Calculated properties

- InMnGaF6 (P312, No. 149), ε_biax = +1.5% in the (0001) plane: PBEsol+U net spin moment 0.56 μ_B/atom